## Cs2SnSe2S in C2/m
r2SCAN+rVV10 results
shortest Sn–Se distance: 2.47 Å
shortest Sn–S distance: 2.49 Å
shortest Cs–Se distance: 3.47 Å

## Zr2N2Se in P63/mmc, No. 194
DFT-r2SCAN results
shortest Zr–N distance: 2.15 Å
shortest Zr–Se distance: 2.92 Å

## GeTa2O6 in Cc, No. 9
DFT-r2SCAN results
shortest Ta–O distance: 1.85 Å
shortest Ge–O distance: 1.88 Å

## cubic lanthanum oxide in Ia-3, No. 206
DFT-r2SCAN results
shortest La–O distance: 2.42 Å

## Bi4MnS7 in C2/m, No. 12
DFT-r2SCAN results
shortest Mn–S distance: 2.47 Å
shortest Bi–S distance: 2.62 Å

## NaBa2OsO6 in Fm-3m, No. 225
DFT-r2SCAN results
shortest Os–O distance: 1.88 Å
shortest Na–O distance: 2.26 Å
shortest Ba–O distance: 2.93 Å